Calculated properties

## Au₂Ti [I4/mmm], As atom occupying a Ti lattice site, 1 in 9
r²SCAN results
remark: doubtful: it includes the strain energy of another functional's geometry
substitution energy: 2.6 eV

## cubic perovskite strontium ferrate(IV), B atom occupying an O lattice site, 1 in 24
r²SCAN+rVV10 results
remark: doubtful: it includes the strain energy of another functional's geometry
substitution energy: -0.1 eV